Simulation summary

When ZrTa<sub>3</sub>Si<sub>2</sub> in Pmc2<sub>1</sub> (under biaxial strain of -1.5% in the (001) plane) is calculated with PBE, the distance from zirconium to the furthest atom in its first coordination sphere is 3.385 Å and the out-of-plane strain ε<sub>⊥</sub> for the (001) orientation is 1.238 %.

We ran PBE on BaSc<sub>2</sub>ZrS<sub>4</sub> in C2/m (under biaxial strain of +1.5% in the (001) plane) and found that its distance from zirconium to the furthest atom in its first coordination sphere is 2.725 Å and its out-of-plane strain ε<sub>⊥</sub> for the (001) orientation is -1.444 %.

When ZrMoSi<sub>4</sub> in P2 (+1.6% strain applied along the [001] axis) is calculated with PBE, the distance from zirconium to the furthest atom in its first coordination sphere is 3.357 Å and the mean ε<sub>trans</sub> is -0.311 %.

We ran PBEsol on BaPbZr<sub>2</sub>O<sub>6</sub> in Pmm2 (-1.6% strain applied along the [001] axis) and found that its distance from zirconium to the furthest atom in its first coordination sphere is 2.133 Å and its mean ε<sub>trans</sub> is 0.425 %.

We ran PBEsol on CuZr in Cm (+2.4% strain applied along the [100] axis) and found that its distance from zirconium to the furthest atom in its first coordination sphere is 3.355 Å and its mean ε<sub>trans</sub> is -0.885 %.

When Hf<sub>3</sub>ZrO<sub>8</sub> in Pmm2 is calculated with LDA, the distance from zirconium to the furthest atom in its first coordination sphere is 2.332 Å.

When HfZr<sub>5</sub>N<sub>6</sub> in C2/m (under biaxial strain of +2% in the (100) plane) is calculated with PBEsol, the distance from zirconium to the furthest atom in its first coordination sphere is 2.343 Å and the out-of-plane strain ε<sub>⊥</sub> for the (100) orientation is -1.272 %.

We ran PBEsol on Hf<sub>2</sub>Zr<sub>2</sub>AuCu in C2/m (under biaxial strain of -4.5% in the (010) plane) and found that its distance from zirconium to the furthest atom in its first coordination sphere is 3.375 Å and its out-of-plane strain ε<sub>⊥</sub> for the (010) orientation is 5.208 %.

We ran PBE on HfZrTiN<sub>3</sub> in Imm2 and found that its distance from zirconium to the furthest atom in its first coordination sphere is 2.303 Å.

We ran r2SCAN on ZrSi<sub>2</sub>O<sub>6</sub> in C222 and found that its distance from zirconium to the furthest atom in its first coordination sphere is 1.953 Å.

We ran r2SCAN on ZrAs2 in Pnma and found that its distance from zirconium to the furthest atom in its first coordination sphere is 2.977 Å.

When ZrTi<sub>3</sub>O<sub>8</sub> in Immm (under biaxial strain of +1% in the (001) plane) is calculated with r2SCAN, the distance from zirconium to the furthest atom in its first coordination sphere is 2.100 Å and the out-of-plane strain ε<sub>⊥</sub> for the (001) orientation is -0.337 %.

When ZrI<sub>4</sub> in P2/c (-2.4% strain applied along the [100] axis) is calculated with PBE+D3(BJ), the distance from zirconium to the furthest atom in its first coordination sphere is 3.030 Å and the mean ε<sub>trans</sub> is 0.748 %.

We ran PBE on Zr<sub>2</sub>HfTaGe<sub>4</sub> in Pmmm and found that its distance from zirconium to the furthest atom in its first coordination sphere is 2.743 Å.

We ran PBEsol on MgPbZr<sub>2</sub>S<sub>6</sub> in Pmm2 (under biaxial strain of +0.5% in the (100) plane) and found that its distance from zirconium to the furthest atom in its first coordination sphere is 2.708 Å and its out-of-plane strain ε<sub>⊥</sub> for the (100) orientation is -0.428 %.

We ran LDA on HfZr<sub>3</sub>O<sub>8</sub> in C222 (under biaxial strain of +3% in the (100) plane) and found that its distance from zirconium to the furthest atom in its first coordination sphere is 2.166 Å and its out-of-plane strain ε<sub>⊥</sub> for the (100) orientation is -3.926 %.

We ran PBE on Zr<sub>2</sub>Ti<sub>3</sub>N<sub>5</sub> in C2/m (+1.2% strain applied along the [001] axis) and found that its distance from zirconium to the furthest atom in its first coordination sphere is 2.313 Å and its mean ε<sub>trans</sub> is -0.319 %.

We ran PBEsol on Zr<sub>3</sub>MoN<sub>4</sub> in Cmmm (12 GPa) and found that its distance from zirconium to the furthest atom in its first coordination sphere is 2.216 Å and its volume change is -3.797 %.

When WZrS<sub>2</sub>Te<sub>2</sub> in Pm (+0.8% strain applied along the [010] axis) is calculated with PBE+D3(BJ), the distance from zirconium to the furthest atom in its first coordination sphere is 2.528 Å and the mean ε<sub>trans</sub> is -0.167 %.

When SrZrGaSb in Amm2 (+1% strain applied along the [100] axis) is calculated with PBE, the distance from zirconium to the furthest atom in its first coordination sphere is 2.980 Å and the mean ε<sub>trans</sub> is -0.720 %.

When Hf2ZrSi3N8 in P1 is calculated with PBEsol, the distance from zirconium to the furthest atom in its first coordination sphere is 2.214 Å.

We ran PBE on Zr<sub>2</sub>CrSi<sub>6</sub> in C222 and found that its distance from zirconium to the furthest atom in its first coordination sphere is 3.324 Å.

When HfZrW<sub>2</sub>Mo<sub>2</sub> in Imm2 is calculated with PBEsol, the distance from zirconium to the furthest atom in its first coordination sphere is 3.273 Å.

We ran LDA on ZrTiO4 in P21 (-3% uniaxial strain along [010]) and found that its distance from zirconium to the furthest atom in its first coordination sphere is 2.215 Å and its mean ε<sub>trans</sub> is 1.455 %.